r2SCAN+rVV10 run on tetragonal (P4mm) PbZr0.5Ti0.5O3(001) sandwiched between short-circuited Ir(001) electrodes, 17 cation planes thick, ending in PbO, ordered alloy, fcc Ir strained to fit the film, abrupt single-domain model, planes counted from the interface that the polarization points away from (remark: not checked against measurements) finished: out-of-plane polar cation-anion offset in cation plane 13 = 0.49 Å, out-of-plane polar cation-anion offset in cation plane 14 = 0.37 Å, out-of-plane polar cation-anion offset in cation plane 15 = 0.48 Å, out-of-plane polar cation-anion offset in cation plane 16 = 0.38 Å, out-of-plane polar cation-anion offset in cation plane 17 = 0.40 Å
r2SCAN+rVV10 run on tetragonal (P4mm) PbZr0.5Ti0.5O3(001) sandwiched between short-circuited Ni(001) electrodes, 16 cation planes thick, ending in (Zr,Ti)O2 below and PbO above, ordered alloy, fcc Ni strained to fit the film, single domain, polarized toward the top interface, planes counted from the interface that the polarization points away from (remark: not checked against measurements) finished: out-of-plane polar cation-anion offset in cation plane 13 = 0.35 Å, out-of-plane polar cation-anion offset in cation plane 14 = 0.44 Å, out-of-plane polar cation-anion offset in cation plane 15 = 0.36 Å, out-of-plane polar cation-anion offset in cation plane 16 = 0.36 Å